First-principles data

Q: What does a relaxation time of 10 fs in r2SCAN with spin-orbit coupling give for cubic Cs3 Se4 V1 (space group I4̄3m, cubic)?
A: The peak power factor with electrons at 600 K for 10 fs is 17.8 μW/(cm K²) and the peak power factor with holes at 600 K for 10 fs is 13.2 μW/(cm K²).

Task: estimate the r2SCAN result for tetragonal tantalum orthoborate (space group I4₁/a, tetragonal).
Answer: formation energy -2.72 eV/atom

Task: estimate the PBEsol result for YAl2C2 (space group P-3m1).
Answer: phonon-limited resistivity at 300 K 12.1 μΩ cm

Task: estimate the a learned potential, harmonic, on a structure that the potential relaxed and DFT didn't result for rhombohedral scandium orthoborate (space group R3̄c, rhombohedral).
Answer: lowest optical phonon at Γ (negative if imaginary) by a learned potential 199 cm⁻¹, highest phonon at Γ without the LO shift by a learned potential 1252 cm⁻¹, lowest phonon among the waves that double the cell (negative if imaginary) by a learned potential 130 cm⁻¹, most imaginary phonon (negative, or 0 if there is none) by a learned potential 0 cm⁻¹, top of the phonon spectrum by a learned potential 1431 cm⁻¹ and mean phonon frequency by a learned potential 550 cm⁻¹

Q: What does r2SCAN, from the Fermi surface give for orthorhombic Hf1 N1 Pd1 Zr1 (space group Cmcm, orthorhombic)?
A: The mean plasma frequency is 3.73 eV.

Task: estimate the r2SCAN+rVV10 result for orthorhombic Cd1 Na1 Sb1 (space group Pnma, orthorhombic).
Answer: density 5.39 g/cm³, energy above competing phases 10 meV/atom and cohesive energy 2.18 eV/atom

Task: estimate the HSE06 result for trigonal S2 Tl1 Zn1 (space group P3̄m1, trigonal).
Answer: calculated least direct gap 1.71 eV

Q: What does r2SCAN give for orthorhombic H1 In1 S2 (space group Pmn2₁, orthorhombic)?
A: The calculated band gap is 1.45 eV.